Task: estimate the HSE06 result for Ca2 Ga1 Zn7 (space group P-4m2, No. 115).
Answer: formation energy -0.22 eV atom⁻¹